Compound; Case; Functional; Remark; Result
gas-phase abstraction Ru(dmbd)(CO)3 + O → Ru(CH3C(CH2)C(CH2)CH2)(CO)3 + OH; dmbd: 2,3-dimethylbutadiene; ωB97X-D3(BJ); -; "Hirshfeld charge of Ru in the first product 0.29 e; length of the new oxygen–hydrogen bond in the second reaction product 0.98 Å; Mayer bond order (MBO) of the newly formed O–H bond in the second product 0.99; O Hirshfeld charge (product 2) -0.17 e"
interstitial H near the interface of GeO2 on Ge(001); 0.3 Å into the amorphous GeO2 from interface 2, bonded to 1 O at charge +1, bonded to 1 Ge at charge -1; HISS; "one site in one model; a metastable level in HSE06; its rebonding leaves an atom further out short of a bond; the same calculation in HSE06 missed its lab check"; (0/-1) charge transition level above the Ge VBM 0.59 eV